| Formula | Symmetry | System | Functional | Density of states within about 0.4 eV of the Fermi energy [states/eV per atom] |
|---|---|---|---|---|
| La2Pt3Zn2 | No. 11 | Au(Zn), 1 in 8 | hybrid DFT (HSE06) | 0.409 |